Calculated properties

Y2Rh5Ga2Bi (#127) was studied in r²SCAN, where its occupation n_4p per Ga atom equals 2.1, its EF-referenced center of mass of the occupied Ga 4p partial DOS equals -3.66 eV, its occupation n_6s per Bi atom equals 1.6, its EF-referenced center of mass of the occupied Bi 6s partial DOS equals -11.85 eV, its occupation n_6p per Bi atom equals 3.2 and its EF-referenced center of mass of the occupied Bi 6p partial DOS equals -4.02 eV.
Ba6Pt2HI3 (#12) was studied in r2SCAN+rVV10, where its ρλ along the worst axis equals 59.0 ×10⁻¹⁶ Ω m².
TbMnO3 (Pnma) was studied in r2SCAN+U, where its mean Bader effective charge QB of Tb equals 2.20 e, its mean Bader effective charge QB of Mn equals 1.80 e and its mean Bader effective charge QB of O equals -1.33 e.
CeIr2Si (#141) was studied in r²SCAN, where its occupation n_3p per Si atom equals 2.7 and its EF-referenced center of mass of the occupied Si 3p partial DOS equals -4.26 eV.
Cr2N (P-31m) was studied in r²SCAN, where its mean Bader atomic volume of chromium equals 10.8 Å^3 and its mean Bader atomic volume of nitrogen equals 9.3 Å^3.
Within r²SCAN, Ca2MnAs2 (#36) is found to have a Néel temperature TN of 105 K, a mean-field transition temperature TMF of 341 K, a Curie-Weiss temperature θCW of -379 K, a spin-wave bandwidth of 37 meV and a maximum magnon velocity v_max of 19 km s⁻¹.
K3HoV2O8 (#164) was studied in r²SCAN, where its effective mass of electrons in the (001) plane equals 1.4 m_e and its c-axis electron effective mass equals 3.6 m_e.
Within r²SCAN, GdPtGe2 (#71) is found to have a mean Bader effective charge QB of Gd of 1.62 e, a mean Bader effective charge QB of Pt of -1.32 e and a mean Bader effective charge QB of Ge of -0.15 e.